MoN in Pnma, He at a vacancy trap on the Mo sublattice, 6 N and 4 Mo around the helium atom / DFT (r2SCAN) / vibrational energy ħω of He in the fixed host (lowest of three modes) 66 meV / vibrational energy ħω of He in the fixed host (middle of three modes) 68 meV / vibrational energy ħω of He in the fixed host (highest of three modes) 80 meV